Compound & Space group & Functional & E_f [eV per atom] \\
\hline
AuCu₄Sn & F4̄3m, No. 216 & GGA-PBEsol & 0.0 \\